Calculated properties

Co2Cu2Al [#166] | MACE-MPA-0 (machine-learned potential) (remark: without LO-TO splitting) | highest optical phonon frequency at Γ 291 1/cm
GaAlSSe2 [#9] | PET-OMAD-S (machine-learned potential) (remark: without LO-TO splitting) | highest optical phonon frequency at Γ 467 1/cm
CsMo3Te3 [P63/m] | SevenNet-l3i5+D3(BJ) (machine-learned potential) (remark: without LO-TO splitting) | highest optical phonon frequency at Γ 250 1/cm
Hf6VAs2 [P-62m] | DFT-PBEsol (remark: without LO-TO splitting) | highest optical phonon frequency at Γ 297 1/cm
AgCu3Au4Sn4 [#12] | MACE-MPA-0 (machine-learned potential) (remark: without LO-TO splitting) | highest optical phonon frequency at Γ 166 1/cm
TiPtAu [#107] | DFT-PBEsol (remark: without LO-TO splitting) | highest optical phonon frequency at Γ 225 1/cm
Sr4ZnIn3 [#123] | DFT-PBEsol (remark: without LO-TO splitting) | highest optical phonon frequency at Γ 117 1/cm
Co2Pt2Ni3 [#12] | PET-OMat-S (machine-learned potential) (remark: without LO-TO splitting) | highest optical phonon frequency at Γ 242 1/cm
AgAl7 [#166] | EAM (force field) (remark: without LO-TO splitting) | highest optical phonon frequency at Γ 300 1/cm
ordered Mg0.2Hg0.6Zn0.2Te [#160] | DFT-PBEsol (remark: without LO-TO splitting) | highest optical phonon frequency at Γ 263 1/cm
CsBaIrH6 [#216] | vdW-DF (remark: without LO-TO splitting) | highest optical phonon frequency at Γ 1891 1/cm
Zr4InC2S [#187] | DFT-PBEsol (remark: without LO-TO splitting) | highest optical phonon frequency at Γ 582 1/cm
MgSc4AgZn2 [R-3m] | MACE-MPA-0 (machine-learned potential) (remark: without LO-TO splitting) | highest optical phonon frequency at Γ 250 1/cm
CaPtSiGe2 [I4mm] | DFT-PBEsol (remark: without LO-TO splitting) | highest optical phonon frequency at Γ 380 1/cm
MoCo3Ni4 [#139] | DFT-PBEsol (remark: without LO-TO splitting) | highest optical phonon frequency at Γ 272 1/cm
LaZnRhGe2 [I-4m2] | DFT-PBEsol (remark: without LO-TO splitting) | highest optical phonon frequency at Γ 220 1/cm